DFT results

α-Al2O3 (R-3c), C on O's site next to a vacancy of O, charge +2; r2SCAN (remark: such values missed their lab check, which had only other elements); initial-state chemical shift of the aluminum 2p binding energy for one atom 1.6 Å from the centre of the defect, referenced to the perfect lattice 0.38 eV; initial-state chemical shift of the aluminum 2p binding energy for one atom 2.3 Å from the centre of the defect, referenced to the perfect lattice 0.41 eV; initial-state Al 2p BE shift vs. pristine bulk (one atom at 2.4 Å from the defect center, lower-valued of 2 distinct environments there) 0.90 eV; Al 2p BE(defective) − BE(pristine), initial state only, single atom, higher-valued of 2 kinds of site at 2.4 Å from the defect centre 1.25 eV; initial-state chemical shift of the aluminum 2p binding energy for one atom 2.5 Å from the centre of the defect, referenced to the perfect lattice 1.02 eV; initial-state chemical shift of the aluminum 2p binding energy for one atom 2.9 Å from the centre of the defect, referenced to the perfect lattice 0.90 eV
AlN, Cl_N, q = 0; r2SCAN (remark: such values missed their lab check, which had only other elements); initial-state chemical shift of the aluminum 2p binding energy for one atom 2.1 Å from the centre of the defect, referenced to the perfect lattice 0.31 eV; initial-state chemical shift of the aluminum 2p binding energy for one atom 2.3 Å from the centre of the defect, referenced to the perfect lattice 0.38 eV; Al 2p binding-energy shift from the defect-free crystal in the initial-state approximation (average of 2 atoms 2.4 Å from the defect center) 0.37 eV; Al 2p binding-energy shift from the defect-free crystal in the initial-state approximation (average of 2 atoms 3.3 Å from the defect center) 0.08 eV